Computed values

[B3LYP] NaCl-type lithium hydride: maximum Gamma-point phonon wavenumber with the LO-TO correction = 1133 cm-1, Γ-point LO phonon wavenumber = 1133 cm-1 [measured: zone-centre LO phonon = 1114 cm⁻¹]
[PBE+D3] B1 silver monofluoride (remark: the same as without the splitting, since it is a metal in PBE+D3): maximum Gamma-point phonon wavenumber with the LO-TO correction = 181 cm-1 [measured: zone-centre LO phonon = 9.6 THz (NaCl structure)]